r²SCAN predicts that orthorhombic CoNbP2 (Pnma, No. 62) has a R at λ = 450 nm of 44 %, a R at λ = 550 nm of 48 %, a R at λ = 633 nm of 46 % and a R at λ = 650 nm of 46 %.